First-principles data

1. alpha-cristobalite SiO2 (101) surface carrying 4.9 × 10¹⁴ single silanols/cm², band of the antisymmetric C-H stretch of CH2 bonded to two C (mixed with the antisymmetric C-H stretch of CH3 bonded to C; antisymmetric C-H stretch of CH2 bonded to C and Si; one mode per cell) at the reacting site after the step O-H* + Si(nPr)(OMe)3 → O-Si(nPr)(OMe)2* + MeOH, in-plane cell area of 1.6 nm²: rev-vdW-DF2 (remark: such values missed their lab check in r2SCAN+rVV10; the product may have lower forms) harmonic wavenumber 2971 1/cm
2. zinc-blende AlAs (F-43m), v_{As}-Be_{Al} complex, charge -1, Cs symmetry, local vibrational mode: the highest of 3: r2SCAN meta-GGA harmonic wavenumber 549 1/cm, vibrational wavenumber in the harmonic approximation using a cell with 64 sites and a single k point 546 1/cm
3. rhombohedral LaAlO3 (R-3c), N on O's site next to Sr on La's site, charge +2, C1 symmetry, local vibrational mode: the 3rd highest of 3 found about its light atoms: r2SCAN meta-GGA (remark: its lab check passed, but had no case like this; may lie within the host's longitudinal optical band) harmonic wavenumber 783 1/cm
4. wurtzite GaN (P6_3mc), N_{i}-P_{N} complex, charge +1, C1 symmetry, local vibrational mode: the highest of 6 found about its light atoms: HSE06 at r2SCAN's lattice harmonic wavenumber 810 1/cm
5. diamond-cubic Ge (Fd-3m), S_{Ge}-B_{Ge} complex, at the measured lattice, charge +1, C3v symmetry, local vibrational mode: the highest of 2, 2-fold degenerate: RPBE vibrational wavenumber in the harmonic approximation using a cell with 64 sites and a single k point 630 1/cm
6. bare Mo(110) surface, band of the rock of CH3 bonded to Si (mixed with the rock of CH3 bonded to Mo and Si; the higher in wavenumber of 2 such; one mode per cell) at the reacting site before the step F* + SiMe3* → SiMe3F (earlier: SiMe3F dissociates at its bond to F), in-plane cell area of 1.1 nm²: GGA-PBEsol (remark: such values missed their lab check in r2SCAN+rVV10) harmonic wavenumber 787 1/cm
7. bare Al(111) surface, band of the antisymmetric Al-O stretch of O bonded to three Al (the lower in wavenumber of 2 such; one mode per cell) at the reacting site after the step MoO2Cl2 → MoOCl2* + O*, in-plane cell area of 1.1 nm²: GGA-PBEsol (remark: such values missed their lab check in r2SCAN+rVV10; the product may have lower forms) harmonic wavenumber 526 1/cm
8. bare Ir(111) surface, band of the antisymmetric deformation of CH3 bonded to N (the higher in wavenumber of 2 such; 2 modes per cell) at the reacting site before the step NMe2* + H* → HNMe2 (earlier: HNMe2 dissociates at a bond to H), in-plane cell area of 1.0 nm²: r2SCAN+rVV10 (remark: such values missed their lab check in r2SCAN+rVV10) intensity-weighted band center in the harmonic approximation 1463 1/cm, vibrational wavenumber in the harmonic approximation with hydrogen exchanged for deuterium 1058 1/cm
9. bare Ru(0001) surface, band of the skeletal bend at CH bonded to two C and two Ru (mixed with the skeletal bend at CH bonded to two C and Ru; Ru-C stretch of CH bonded to two C and Ru; one mode per cell) at the reacting site before the step C5H5* → C5H4* + H* (earlier: Cp is adsorbed alone), in-plane cell area of 1.0 nm²: rev-vdW-DF2 (remark: such values missed their lab check in r2SCAN+rVV10) harmonic wavenumber 586 1/cm
10. (0001)-oriented hexagonal La2O3 with a hydroxylated surface (OH coverage: 10.0 nm⁻²), band of the O-H stretch of weakly hydrogen-bonded OH bonded to three La (the lower in wavenumber of 2 such; one mode per cell) at the reacting site before the step O-H* + MoO2Cl2 → O-MoO2Cl* + HCl, in-plane cell area of 1.2 nm²: GGA-PBEsol (remark: such values missed their lab check in r2SCAN+rVV10; one of several forms of this termination) harmonic wavenumber 3501 1/cm
11. monoclinic ZrO2, Sr_{Zr}-N_{O} complex, charge +3, at a 3-fold site of O, C1 symmetry, local vibrational mode: the 2nd highest of 2, an asymmetric O-N-O stretch: r2SCAN meta-GGA (remark: its lab check passed, but had no case like this) harmonic wavenumber 1204 1/cm, localised-mode wavenumber in the harmonic approximation for ¹⁵N rather than ¹⁴N on the defect's N site 1180 1/cm, harmonic LVM frequency with one ¹⁶O located 1.27 Å from the defect N replaced by ¹⁸O 1182 1/cm
12. zinc-blende CdTe (F-43m), In_{Cd}-Cl_{Te} complex, charge 0, C3v symmetry, local vibrational mode: the only one, 2-fold degenerate: HSE06 at r2SCAN's lattice (remark: may lie within the host's longitudinal optical band) vibrational wavenumber in the harmonic approximation using a cell with 64 sites and a single k point 160 1/cm
13. rock-salt MgO, H_{i}-Ti_{Mg} complex, charge -1, C3v symmetry, local vibrational mode: the highest of 2: PBEsol at r2SCAN's lattice harmonic wavenumber 1958 1/cm
14. AlN(10-10), with one OH on each top Al and one H on each top N, band of the Al-O stretch of OH bonded to Al (mixed with the bend of OH bonded to Al; motion of the slab's own bonds; 4 modes per cell) at the reacting site before the step O-H* + MoO2Cl2 → O-MoO2Cl* + HCl, 0.9 nm² cell: rev-vdW-DF2 intensity-weighted band center in the harmonic approximation 762 1/cm
15. amorphous Al2O3 with 7.2 OH per nm², band of the bend of OH bonded to Al (mixed with the antisymmetric Al-O stretch of OH bonded to three Al; the lower in wavenumber of 2 such; one mode per cell) at the reacting site before the step O-H* + HfCl4 → O-HfCl3* + HCl, 1.1 nm² cell: rev-vdW-DF2 (remark: such values missed their lab check in r2SCAN+rVV10; one small patch, and a learned potential made the glass; other bonds also changed, which the equation doesn't show; less sure, as it couples to atoms that were held) harmonic wavenumber 653 1/cm
16. bare Rh(111) surface, band of the C-C stretch of CH bonded to two C and Co (the lower in wavenumber of 2 such; one mode per cell) at the reacting site after the step CoCp(CO)2 → Co(C5H5)(CO)* + CO*, in-plane cell area of 1.0 nm²: GGA-PBEsol (remark: such values missed their lab check in r2SCAN+rVV10; the product may have lower forms) harmonic wavenumber 1120 1/cm
17. 4H-SiC, Ti_{Si}-Mg_{Si} complex, 4H polytype, charge -2, C1 symmetry, local vibrational mode: the 2nd highest of 5, mostly of atoms other than the defect's Mg, in a phonon gap: r2SCAN meta-GGA (remark: its lab check passed, but had no case like this) harmonic wavenumber 706 1/cm
18. Si(001)-2×1 with all other surface sites capped by H, band of the twist of GeH2 bonded to two Ge (one mode per cell) at the reacting site after the step Ge2H6(g) → Ge2H5* + H* (at the two atoms of one dimer (bare Ge and bare Ge)), in-plane cell area of 2.4 nm²: GGA-PBEsol (remark: the product may have lower forms) harmonic wavenumber 596 1/cm
19. NH2/NH-terminated β-Si3N4(0001) (6.0 NH2 nm⁻², 6.0 NH nm⁻²), band of the free N-H stretch of hydrogen-bonded NH2 bonded to Hf and Si (one mode per cell) at the reacting site before the step N-HfCl(NH2)2* + NH3 → N-Hf(NH2)3* + HCl (earlier: HfCl4 binds at N-H and loses Cl as HCl, then NH3 replaces the grafted group's Cl with NH2, releasing HCl (twice)), in-plane cell area of 1.5 nm²: rev-vdW-DF2 (remark: such values missed their lab check in r2SCAN+rVV10) harmonic wavenumber 3351 1/cm
20. HfO2 (amorphous, surface OH: 6.7 nm⁻²), band of the bend of OH bonded to two Hf (the 3rd highest in wavenumber of 5 such; one mode per cell) at the reacting site before the step O-H* + MoO2Cl2 → O-MoO2Cl* + HCl, in-plane cell area of 1.2 nm²: r2SCAN+rVV10 (remark: such values missed their lab check in r2SCAN+rVV10; one small patch, and a learned potential made the glass) harmonic wavenumber 759 1/cm, vibrational wavenumber in the harmonic approximation with hydrogen exchanged for deuterium 617 1/cm
21. ZrSiO4 (I4_1/amd), H_{i}-P_{Si} complex, charge 0, Cs symmetry, local vibrational mode: the 3rd highest of 5, a bend or wag of H across its bond to P: PBEsol at r2SCAN's lattice (remark: may lie within the host's longitudinal optical band) harmonic wavenumber 1050 1/cm
22. zinc-blende GaAs (F-43m), Cu_{Ga}-B_{Ga} complex, charge -2, Cs symmetry, local vibrational mode: the 2nd highest of 3: PBEsol at r2SCAN's lattice vibrational wavenumber in the harmonic approximation using a cell with 64 sites and a single k point 490 1/cm
23. C-type Y2O3, Si_{Y}-N_{O} complex, charge -2, C1 symmetry, local vibrational mode: the 2nd highest of 3, mainly a stretch of O-Si: HSE06 at r2SCAN's lattice (remark: its lab check passed, but had no case like this) harmonic wavenumber 711 1/cm
24. ZB InP, P_{i}, charge +1, Cs symmetry, local vibrational mode: the 3rd highest of 7 found about its light atoms, mostly of atoms other than the defect's P: HSE06 at r2SCAN's lattice vibrational wavenumber in the harmonic approximation using a cell with 64 sites and a single k point 379 1/cm